Simulation summary

According to ωB97X-D3(BJ), the pre-reactive complex for the protonolysis reaction Ga(CH3)3 + PH3 → Ga(CH3)2(PH2) + CH4 in the gas phase (2S+1 = 1) has a H–C distance (bond formed in the reaction) of 3.92 Å and a Mayer bond order (MBO) of the H–C bond created during the reaction of 0.00.

At the hybrid DFT (HSE06) level, an Y atom occupying a Zr lattice site paired with a C atom occupying an O lattice site (YZr–CO) in HfZrO4 (Pc) (chemically ordered alloy, most stable configuration at every charge state) (remark: not checked against measurements) shows a lowest of the three principal elastic dipole components, charge -1, Fermi level pinned to the VBM (positive = lattice dilation) of 5.9 eV, an elastic dipole tensor, middle principal component, q = -1, E_F at VBM, positive if the defect expands the lattice of 10.8 eV and a largest principal value of the elastic dipole tensor in charge state -1 with the Fermi level at the VBM (positive for lattice expansion) of 23.0 eV.

According to PBEsol ΔSCF on r2SCAN+rVV10 geometries, a surface O atom (bonded to H and Ga, and to Mo of the adsorbate; donating an H bond to O; 1.4 Å below the adsorbate-free surface's top heavy atom) beside the adsorbed product of the step O-MoF5* + H2O → O-MoF4(OH)* + HF (earlier: MoF6 binds at O-H and loses F as HF) on a-InGaZnO4 (6.9 OH/nm²) (surface coverage 0.86 nm⁻²) (remark: its lab check passed, but had no case like this; one small patch, and a learned potential made the glass; the surface is metastable, as it has a lower form; the product may have lower forms) has an O 1s BE (vs. E_vac of the adsorbate-free surface, one-point calibration to experiment) of 536.71 eV and a XPS chemical shift of O 1s from the substrate component of 2.07 eV.

According to DFT (r2SCAN), an O atom (bonded to 2 Ga and 1 Zn; 2.95 Å from the defect) at an O vacancy holding two H (charge +2; as one H on metal and a hydroxyl; the missing O was bonded to 2 Ga and 1 Zn; nearest metals Zn at 1.7 Å, Ga at 1.8 Å, Ga at 3.1 Å, Ga at 3.3 Å and Ga at 3.3 Å) in a-Ga-Zn-O (cation ratio Ga:Zn = 2:1) (remark: such values missed their lab check; a learned potential made the glass; includes a lasting rearrangement of the glass) has a ¹⁷O C_Q of 5.53 MHz and an asymmetry parameter η of the electric field gradient tensor of 0.43.

At the PBEsol at r2SCAN's lattice level, a N atom occupying a Se lattice site paired with an In atom occupying a Zn lattice site (NSe–InZn) in ZnSe (C3v-symmetric defect, net charge 0) shows a mean N–Zn distance over 3 neighbors of the defect N atom in a 64-site cell with one k-point of 1.993 Å.

At the r2SCAN+rVV10 level, methyl alcohol adsorbed on a bare (110)-oriented GaP substrate (associative (non-dissociative) adsorption at 0.80 nm⁻²) shows a shortest interfacial O-Ga bond, adsorbate O to substrate Ga of 2.07 Å, a largest Δr(O–H) upon adsorption of 0.023 Å, a largest Δr(C–O) upon adsorption of 0.022 Å and a largest Δr(C–H) upon adsorption of -0.006 Å.

At the DFT (r2SCAN) level, an O atom (bonded to 4 Ga; 2.84 Å from the defect) at an O vacancy holding one H (charge -1; as H on metal; the missing O was bonded to 1 In and 2 Ga; nearest metals Ga at 1.4 Å, Ga at 1.6 Å, In at 2.4 Å, Ga at 2.9 Å and Ga at 3.4 Å) in a-In-Ga-O (cation ratio In:Ga = 1:5) (remark: not checked against measurements; a learned potential made the glass; metals trap two of the electrons, and in HSE06 such forms are almost never as stable as charge +1; without the cell's charged background, about 0.2 eV higher per unit of positive charge; with the core hole its sign may differ) shows an initial-state O 1s core-level shift (CLS) from the mean O binding energy in the defect-free film of -0.15 eV and an initial-state chemical shift of the O 1s XPS binding energy from the same atom's defect-free value of -0.18 eV.

At the hybrid DFT (HSE06) level, an O atom (bonded to 2 Si at 1.61 to 1.62 Å with an angle of 142°; 4.8 Å from the defect's centre; 1.1 Å into the amorphous SiO2 from the Si0.75Ge0.25/SiO2 interface at the channel's upper face) at a Si vacancy with added 3 H (charge +1; 2.9 Å into the Si0.75Ge0.25 from the Si0.75Ge0.25/SiO2 interface at the channel's upper face) in a stack of HfO2/SiO2 on Si0.75Ge0.25(001) pseudomorphically strained to Si (remark: one small model of the interface; the alloy is an ordered stand-in) shows a ground-state O partial charge from intrinsic atomic orbitals of -0.90 e.

At the optB88-vdW//rev-vdW-DF2 level, the dissociation of adsorbed HCHO into adsorbed CH2 and O on CO-precovered Ir(111) (7.8 CO per nm²) (lateral cell area: 1.03 nm²) (remark: the same calculation in rev-vdW-DF2 missed its lab check on clean surfaces' barriers; the layer rearranges into a higher form than its reference, and a lower one may exist) shows an intrinsic activation energy of the surface step, from the adsorbed reactant of 1.10 eV, an activation barrier for the back reaction starting from separately adsorbed products of 0.94 eV, an apparent activation barrier, referenced to the gas-phase reactant of 0.43 eV and a coverage-induced shift of the transition-state energy from its clean-surface value, both relative to the gas phase of 0.51 eV.

At the r2SCAN+rVV10 level, the reaction GeH4(g) → GeH3* + H* (dissociative adsorption; GeH3 goes to the Al atom and H to the As atom) at two bonded surface atoms (bare Al and bare As) on clean AlAs(110) (1.36 nm² cell) shows a saddle-point distance R(Ge···Al) of the bond formed in the reaction of 2.61 Å, a saddle-point distance R(H···As) of the bond formed in the reaction of 1.80 Å, a TS bond length of the scissile Ge-H bond of 2.00 Å and a lower limit of the transition-state imaginary vibrational frequency of 552 cm^-1.

According to hybrid DFT (HSE06), Ag on Zn's site next to a vacancy of Zn in wurtzite ZnO (P63mc) (charge +1, spin 1, about C1 symmetry, nucleus: Zn with 4 O at 1.94 to 2.02 Å, 3.97 Å from the atom with the most spin) (remark: the ground state is unsure; the isotropic part lacks core polarization) has a zinc-67 hyperfine interaction along the principal axis of weakest coupling of -9.21 MHz, a ⁶⁷Zn principal hyperfine coupling constant (intermediate in magnitude) of -9.78 MHz and a ⁶⁷Zn principal hyperfine coupling constant (largest in magnitude) of -12.5 MHz.

According to LAK on r2SCAN geometries, an O atom (bonded to 2 Ga and 1 Zn at 1.82 to 1.94 Å) in amorphous In-Ga-Zn oxide (In:Ga:Zn = 2:3:1) (defect-free, quenched sample 3) (remark: such values missed their lab check; a learned potential made the glass; the sign means little, as η is near 1) has a ¹⁷O C_Q of -4.18 MHz.

At the DLPNO-CCSD(T)/CBS//B3LYP-D4 plus ωB97M-V/SMD solvation with no outer waters level, the anation of [Rh(H2O)6]³⁺ by C2H2N3⁻ in aqueous medium to yield [Rh(C2H3N3)(OH)(H2O)4]²⁺ and H2O (ligand, in any protonation state: 1,2,4-triazole) (remark: the same calculation in ωB97M-V/SMD missed its lab check; the method's mean absolute error on like measurements is 9.5 log units) shows a binding constant expressed as log10 K at 25 °C of 30.1.

At the r2SCAN ΔSCF level, a Zn atom (neighbours O at 1.93, 1.97, 2.06 and 2.09 Å; nearest metal Zn at 3.01 Å; 2.94 Å from the defect) at an O vacancy (charge +2; the missing O was bonded to 4 Zn; nearest metals Zn at 1.5 Å, Zn at 1.9 Å, Zn at 2.8 Å, Zn at 2.9 Å and Zn at 3.0 Å) in a-In-Zn-O (cation ratio In:Zn = 1:3) (remark: not checked against measurements; a learned potential made the glass; includes a lasting rearrangement of the glass; without the cell's charged background, about 0.2 eV higher per unit of positive charge) shows a zinc 2p core-level binding energy minus its mean value in the film without defects of 0.15 eV.

At the HISS level, a Mn atom occupying an Al lattice site (MnAl) in AlN (total magnetic moment 3 μB for q = +1 and 4 μB for q = 0) shows an offset ΔQ of the potential energy curve minima for charge states +1 and 0 of 1.01 amu^½ Å and a peak atomic displacement for the +1/0 charge-state pair of 0.13 Å.

According to DFT (r2SCAN), the bound F–vacancy pair, with the vacancy on the C site, in VC (Fm-3m) (F with 6 V and 12 C neighbors, including C vacancy formation, chemical potentials from gaseous F2 for F and the pure element for C) (remark: not checked against measurements; run without spin, though r2SCAN would give the crystal moments) has a solution energy without ZPE correction of -3.36 eV and a ZPE-corrected solution energy of -3.35 eV.

At the r2SCAN+rVV10 level, the etch step *ReF4 + *F → ReF5(g) (the Re is an adatom, and takes F from the terrace) on Re(0001) with a terrace F coverage of 8.6 nm⁻² (A = 1.05 nm² per surface cell) (remark: the reference surface relaxed to a lower form; the surface rearranged as it relaxed) shows a ZPVE correction to the reaction barrier of 0.00 eV.

At the RPBE + harmonic transition-state theory on rescaled r2SCAN geometries and vibrations level, He interstitial migration in Ni3Si (Pm-3m) (remark: not checked against measurements; most of the impurity would be trapped at vacancies, so a measured diffusivity would be lower) shows a log10 diffusivity (m²/s, T = 100 °C) of -9.6, a log10 diffusivity (m²/s, T = 400 °C) of -8.0, a log10 diffusivity (m²/s, T = 800 °C) of -7.3, an Arrhenius activation energy E_a of diffusion at 400 °C of 0.26 eV and a base-10 logarithm of the Arrhenius prefactor for diffusion in m²/s at 400 °C of -6.1.

At the PBEsol on rescaled r2SCAN geometries level, an added argon atom in amorphous Ta4N5 (in one cell, at the most stable site, with nearby atoms Ta 2.57, N 2.67, N 2.90, N 2.92, N 2.93, Ta 2.94, Ta 3.15, Ta 3.21, Ta 3.23 Å away, without zero-point energy) (remark: not checked against measurements; a most stable site has a host atom moved to another place, and a lower one may have been missed; a learned potential made the glass) shows a solution energy at the most stable site per atom, relative to Ar gas of 2.39 eV.

According to hybrid DFT (HSE06), a P atom occupying an O lattice site (PO) in monoclinic Ga2O3 (4i Wyckoff site, 3 Ga neighbours, mean distance 1.87 Å, chemical potentials set to the elemental phases) (remark: not checked against measurements) has a formation energy ΔE_f with the Fermi level at the center of the bandgap of 3.92 eV, a stable charge state q at midgap E_F of 5 e and an E_f(q = +5, E_F = E_VBM) of -6.59 eV.

At the RPBE-D3//r2SCAN+rVV10 level, HCOOH adsorption on fluorinated rutile-phase SnO2(110) (4.7 F_t and 4.7 F_br per nm²) (associative (non-dissociative) adsorption at 0.78 nm⁻²) (remark: not checked against measurements; depends on the slab's thickness) shows a ΔE_ads (negative means binding) of -0.25 eV.

According to DFT (r2SCAN), Ge on Si's site in TiSi (Pnma) (rich limits set by the pure elements or spontaneous vacancies, ignoring other compounds) (remark: not checked against measurements) has a dissolution energy of Ge from bulk Ge (Ti-rich) of -1.21 eV and a dissolution energy of Ge from bulk Ge (Si-rich) of 0.40 eV.

At the rev-vdW-DF2 level, the reaction AlH(CH3)2* → AlH(CH3)* + CH3* on Al-terminated θ-CuAl2(001) precovered with 3.8 (Cp) per nm² (1.83 nm² cell) (remark: the barrier may be far too high, as the path may not begin at the reactant's lowest pose; the saddle has no imaginary mode on a rigid slab; the surface itself rearranges; the layer rearranges into a higher form than its reference, and a lower one may exist; the search may have missed a lower arrangement of the layer) shows an aluminum-carbon distance in the activated complex (bond being broken) of 2.62 Å, a q_ads(TS), net Bader charge of -0.08 e and a ZPVE correction to the forward barrier height of 0.03 eV.

According to RPBE, diffusion of the interstitial C along the coincidence interface of RhAl(110) with O-terminated α-quartz SiO2(0001) (commensurate 10:6 interface supercell, rotated 0°, SiO2 strained 0.9%/-1.1%) (remark: the same calculation in r2SCAN missed its lab check; an idealized interface; metastable, as the host can rebuild around the defect) has a migration energy along [001] of 2.36 eV, a migration energy along [1-10] of 2.17 eV, an excess migration barrier over bulk for the easiest direction of 1.70 eV and a migration barrier in the easiest direction minus the bulk's, plus the segregation energy of -1.91 eV.